Computed values

PBEsol on HSE06 geometries gives a Si vacancy (charge -2; 8.9 Å into the Si0.75Ge0.25 from the interface; nearest its centre are Si at 1.2 Å, Si at 2.1 Å and Si at 2.1 Å) in a stack of Si0.75Ge0.25(001)/SiO2 heterostructure with the Si0.75Ge0.25 epitaxially strained to Si (remark: atoms' shifts narrowly missed their lab check; one small model of the interface; the alloy is an ordered stand-in) a defect-induced Si 2p BE shift in the initial-state approximation (one atom, 1.2 Å from the defect center) of 0.45 eV, a defect-induced Si 2p XPS binding energy shift in the initial-state approximation, averaged over 2 atoms located 2.1 Å from the center of the defect of -0.56 eV, a defect-induced Ge 2p BE shift in the initial-state approximation (one atom, 2.1 Å from the defect center) of -0.70 eV, a defect-induced Si 2p BE shift in the initial-state approximation (one atom, 3.5 Å from the defect center) of -0.48 eV, a defect-induced Ge 2p BE shift in the initial-state approximation (one atom, 3.5 Å from the defect center) of -0.77 eV and a defect-induced initial-state Si 2p binding-energy shift for one atom 3.6 Å from the defect center (lower-valued of 2 site types at that distance) of -0.42 eV.
PBEsol on HSE06 geometries predicts that interstitial H (charge +1; 1.7 Å into the amorphous SiO2 from the interface; nearest its centre are H at 0.0 Å, O at 1.0 Å and Si at 2.3 Å) in a stack of a-Hf0.5Zr0.5O2/a-SiO2 stack (remark: atoms' shifts narrowly missed their lab check; one small model of the interface) has a defect-induced Si 2p BE shift in the initial-state approximation (one atom, 3.2 Å from the defect center) of 0.29 eV, a defect-induced initial-state O 1s binding-energy shift for one atom 3.4 Å from the defect center (lower-valued of 2 site types at that distance) of 0.33 eV, a defect-induced O 1s XPS binding energy shift in the initial-state approximation for the one atom of the higher-valued of 2 types located 3.4 Å from the center of the defect of 0.46 eV and a defect-induced O 1s BE shift in the initial-state approximation (one atom, 3.6 Å from the defect center) of 0.26 eV.